First-principles data

## gaseous 1,3,5-C6H3F3⁻, doublet, anion of: 1,3,5-trifluorobenzene
ωB97X-D3(BJ) results
remark: the ion is at best metastable
shortest C-F bond length: 1.377 Å
longest C-F bond length: 1.439 Å
shortest C-C bond length: 1.363 Å
longest C-C bond length: 1.439 Å
shortest C-H bond length: 1.080 Å
longest C-H bond length: 1.085 Å

## gaseous C5F12, name: perfluoropentane
ωB97X-D3(BJ) results
shortest C-F bond length: 1.333 Å
longest C-F bond length: 1.349 Å
C-C bond length: 1.564 Å

## gaseous CF3CH2I⁻, doublet, anion of: 1,1,1-trifluoro-2-iodoethane
ωB97X-D3(BJ) results
shortest C-F bond length: 1.352 Å
longest C-F bond length: 1.395 Å
C-C distance: 1.463 Å
C-H bond length: 1.080 Å
C-I bond length: 2.935 Å

## gaseous n-C4F9⁺, singlet, cation of: nonafluorobutyl radical
ωB97X-D3(BJ) results
shortest C-F bond length: 1.242 Å
longest C-F bond length: 1.392 Å
shortest C-C bond length: 1.560 Å
longest C-C bond length: 1.574 Å

## gaseous i-C3F7CN, name: heptafluoroisobutyronitrile
ωB97X-D3(BJ) results
shortest C-F bond length: 1.328 Å
longest C-F bond length: 1.364 Å
shortest C-C bond length: 1.475 Å
longest C-C bond length: 1.559 Å
C-N bond length: 1.146 Å

## gaseous c-C5F10, name: decafluorocyclopentane
ωB97X-D3(BJ) results
shortest C-F bond length: 1.337 Å
longest C-F bond length: 1.350 Å
shortest C-C bond length: 1.552 Å
longest C-C bond length: 1.578 Å

## gaseous C6F12O⁻, doublet, anion of: perfluoro(2-methyl-3-pentanone)
ωB97X-D3(BJ) results
shortest C-F bond length: 1.337 Å
longest C-F bond length: 1.409 Å
shortest C-C bond length: 1.477 Å
longest C-C bond length: 1.564 Å
C-O bond length: 1.286 Å